We ran DFT (PBE) on Cs2ZrWCl6 (P-3m1, no. 164) and found that its crystallographic density Dx is 4.270 g cm⁻³, its mean nearest-neighbor separation is 2.765 angstrom, its lattice parameter a is 7.936 angstrom, its unit cell dimension c is 5.373 angstrom and its average of the 8 shortest interatomic distances from the Zr site is 2.652 angstrom.

When InAu3O2 (Cmme, no. 67) is calculated with r2SCAN meta-GGA, the crystallographic density Dx is 10.77 g cm⁻³, the mean nearest-neighbor separation is 2.080 angstrom, the lattice parameter a is 6.162 angstrom, the unit-cell parameter b is 7.550 angstrom, the unit cell dimension c is 9.778 angstrom and the average of the 2 shortest interatomic distances from the Au site is 2.049 angstrom.

We ran r2SCAN meta-GGA on PbSnF2Br2 (P4mm, no. 99) and found that its crystallographic density Dx is 6.543 g cm⁻³, its mean nearest-neighbor separation is 2.724 angstrom, its lattice parameter a is 4.121 angstrom, its unit cell dimension c is 7.826 angstrom and its average of the 13 shortest interatomic distances from the Br site is 3.469 angstrom.

We ran DFT (PBEsol) on MnCo (P-6m2, no. 187) and found that its crystallographic density Dx is 9.351 g cm⁻³, its mean nearest-neighbor separation is 2.410 angstrom, its lattice parameter a is 2.445 angstrom, its unit cell dimension c is 3.907 angstrom and its average of the 6 shortest interatomic distances from the Mn site is 2.410 angstrom.